Computed values

compound; symmetry; case; theory; remark; result; experiment
CoNi5S8; I-4m2, No. 119; S_{i}^0, 28 atoms/cell; DFT-r2SCAN; -; max. displacement of host atoms 0.180 Å; -
NiSn3; P63/m; (0001) surface, 7.9 Å film; DFT-HSE06; doubtful; density of states N(E) averaged over approximately E_F ± 0.2 eV 0.461 states/eV per atom; -
Sc2NiIn8; P4/mmm, No. 123; -; DFT-r2SCAN; -; density of states N(E) averaged over approximately E_F ± 0.4 eV 0.377 states/eV per atom; -
Sc4TiIr5; P4/mmm; Nb substituting for Ti, 1 in 4; DFT-r2SCAN; -; density of states N(E) averaged over approximately E_F ± 0.4 eV 0.448 states/eV per atom; -
Ag2CdSiSe2Te2(110) slab; Fmm2, No. 42; 12.1-Å-thick slab; DFT-HSE06; doubtful: the cells may differ in a second way, such as a distortion that only some of them made, so their differences needn't come from the stated change; "nearest-neighbor distance averaged over all atoms 2.463 Å; z_max − z_min of the slab's atomic positions 13.09 Å; minimum distance between any two atoms 2.224 Å"; -
Sr3MgIn; Cmcm; (001) surface, 8.7 Å film; HISS; -; calculated band gap E_g 0.00 eV; -
rhombohedral Zn2GeO4; -; Ga_{Ge}, 1-in-6 replacement; DFT-HSE06; -; "calculated widest band gap in the vicinity of the Fermi level 3.208 eV; calculated HOMO-LUMO gap 0.421 eV; total magnetic moment per cell 1 Bohr magnetons; largest on-site spin moment 0.605 Bohr magnetons"; undoped Zn2GeO4 (R-3): band gap 4.68 eV
LaPtRhGe2; P4/nmm, No. 129; -; DFT-HSE06; -; calculated band gap E_g 0.00 eV; -
fcc Ni; -; -; PBEsol+DMFT; -; "long-time d-shell moment in the paramagnet (maximum over sites) 0.319 Bohr magnetons; highest instantaneous on-site magnetic moment of the d electrons 1.039 Bohr magnetons"; -
LaPtNi2; C2/m, No. 12; V_{Ni}^0, 36 atoms/cell; DFT-PBEsol; doubtful: it relaxed to a cell whose proportions differ from the given one's by over 8%; density of states N(E) averaged over approximately E_F ± 0.4 eV 0.838 states/eV per atom; -
ZnGa6SnN8; Pm, No. 6; Ga_{i}^0, 32-atom supercell, referenced to the pure elements; DFT-PBEsol; -; E_f 5.71 eV; -
CoGaGe(100) slab; P4/nmm, No. 129; 5.9-Å-thick slab; DFT-PBEsol; -; surface energy per unit area 1.36 J/m^2; -
Mg2HgZn5S8; P3m1, No. 156; V_{S}^0 (site 8 of 8), 64-atom supercell, referenced to the pure elements; mBEEF; doubtful: it includes the strain energy of another functional's geometry; E_f 4.29 eV; -
Ta2Sn2S7Se; P3m1, No. 156; S_{Sn}^0 (site 2 of 2), 48-atom supercell, referenced to the pure elements; DFT-r2SCAN; doubtful: it includes the strain energy of another functional's geometry; E_f 3.06 eV; -
CoTeS; P3m1; -; r²SCAN+rVV10; -; mean atomic volume 18.8 Å^3/atom; -
perovskite SrHfS3(100) slab; -; 3.5-Å-thick slab; vdW-DF3-opt1; doubtful: it includes the strain energy of another functional's geometry; surface energy per unit area 1.10 J/m^2; -